First-principles data

Formula  Case  Theory  Remark  Average ICOHP between added Br and its bonded Al neighbors (2 in all, at least one more than 0.6 Å above it) [eV]  Bond order (ICOBI) averaged over the bonds from added Br to its Al neighbours (2 bonded, one or more over 0.6 Å higher than the Br)
initially bare Al(111), after adsorbing 14.5 Br per nm²  0.83 nm² cell  r2SCAN+rVV10  a rebuilt layer, which a real surface needn't reach; from a provisional projection  -3.88  0.53